Calculated properties

Q: What does PBE0-D3(BJ) on a saddle from the learned potential OrbMol-v2 give for the gas-phase oxidative addition WCp2 + N2H4 → W(NH2)2Cp2 (remark: not checked against measurements; DFT didn't confirm this saddle; strong spin-orbit coupling is left out)?
A: The transition-state electronic energy relative to the separated reactants (singlet path) is 160.8 kJ/mol and the transition-state electronic energy relative to the separated reactants (triplet path) is 185.2 kJ/mol.

Task: estimate the rev-vdW-DF2 result for the reaction SiH3N(CH3)2* → N(CH3)2* + SiH3* on Si-terminated PtSi(011) (axes b < a < c) precovered with 3.8 CH2CHCH2 per nm² (1.58 nm² surface supercell) (remark: this method missed its lab check on clean surfaces' barriers; it binds differently on the clean surface).
Answer: energy of the transition state less that on the clean surface, both relative to the gas 0.84 eV

Q: What does HISS give for a complex of Cu on the Zn site and the H interstitial (Cu_Zn–H_i) in zincite (zinc monoxide) (spin magnetic moments of 1 and 0 μB in charge states +1 and 0, respectively) (remark: such barriers missed their lab check, and real ones can be far lower)?
A: The classical capture barrier from the configuration-coordinate curves (electron capture at charge +1) is 0.03 eV, the Marcus capture barrier (electron capture at charge +1) is 0.02 eV and the Marcus capture barrier (hole capture at charge 0) is 0.35 eV.

Q: What does r²SCAN molecular dynamics give for the recoil ejection of N from the surface of initially bare Cu(110), then modified (added N: 11.2 per nm²) (kick along the outward normal to the N atom, which has 4 N-Cu bonds to the surface and is outermost, 0.72 nm² cell at 0 K, one trajectory after a recoil of 6.331 eV)?
A: The gain in potential energy (at 5.9 fs) is 0.93 eV, the gain in potential energy (at 12.77 fs) is 2.95 eV, the gain in potential energy (at 20.36 fs) is 4.37 eV, the gain in potential energy (at 33.13 fs) is 4.90 eV, the gain in potential energy (at 48.68 fs) is 5.26 eV and the gain in potential energy (at 65.52 fs) is 5.56 eV.